Calculated properties

Cu15Sc7Ir8O30 (copper scandium iridium oxide) (space group C2/m, no. 12), (2 0 1) surface
functional: r2SCAN meta-GGA
remark: may be polar
surface energy: 1.5 J/m²